compound; space group; method; result
SnI2; P6_3mc; r²SCAN with spin–orbit coupling; "valence spin splitting 0.00 meV; valence spin splitting coefficient α 0.06 eV Å; conduction spin splitting 0.00 meV; conduction spin splitting coefficient α 0.06 eV Å"
Cu2LaCa; P6_3/mmc; DFT (r2SCAN); "wavelength (dip in reflectance) 490 nm; reflectance (dip in reflectance) 41 %"
Ta2V3Ru; R-3m; DFT (r2SCAN); "colour CIELAB (L*) 83; colour CIELAB (a*) -1; colour CIELAB (b*) 1; colour CIELAB (C*) 2"
Sc8As3Te4S; R-3m; DFT (r2SCAN); "permittivity at 633 nm (ε1) 4.3; permittivity at 633 nm (ε2) 8.4"